Calculations on antipolar orthorhombic (Pbca) ZrO<sub>2</sub> doped with 18.8 cat.% Lu, charge-compensated by oxygen vacancies on 4.69% of the O sites (stress-free, one quasi-random Zr26Lu6O61 cell) with HSE06 on r²SCAN+rVV10 geometries (remark: not checked against measurements; a more distorted form of the stress-free antipolar phase is lower) yield a theoretical bandgap energy (counting any defect levels) of 5.2 eV.
Calculations on Zn on Si's site next to interstitial O in diamond cubic Si (Fd-3m) (charge -1, spin 1/2, about Cs symmetry, nucleus: Si with 4 Si at 2.36 to 2.37 Å, 3.87 Å from the atom with the most spin, mean of 2 alike) with PBEsol on HSE06 geometries yield an atomic spin population (Voronoi partitioning) of 0.027 electrons.
With LAK on r²SCAN geometries, we obtain for GaAs (F-43m) with Ge replacing 3.12% of the As atoms (6.9×10²⁰ cm⁻³) (periodic array of neutral dopants, at the undoped r2SCAN lattice, no spin-orbit coupling) (remark: not checked against measurements) a host-core-aligned shift of the valence band maximum (VBM) with doping of 0.131 eV, a Bloch character retained by the valence band edge of 94 %, a VBM weight on Ge of 6.3 %, a ΔE<sub>C</sub> on doping (host-core aligned) of 0.065 eV, a CBM spectral weight of 94 % and a Ge-projected weight of the conduction-band edge of 0.6 %.
Calculations on a periodically ordered alloy containing 1 Sc_Ga per 6 Ga lattice sites in gallium nitride (GaN) (P6<sub>3</sub>mc) (wurtzite structure, neutral Ga5ScN6 cell of symmetry P31m, in tension along [0001], other stresses relaxed) with RPBE (remark: not checked against measurements; earlier instabilities weren't tested) yield an ideal tensile strength σ<sub>ideal</sub> at the first Cauchy stress maximum of 22.9 GPa, a critical engineering strain ε<sub>c</sub> at peak tensile stress of 12.5 % and a Δσ<sub>ideal</sub>/σ<sub>ideal</sub>(pure host) of -12.2 %.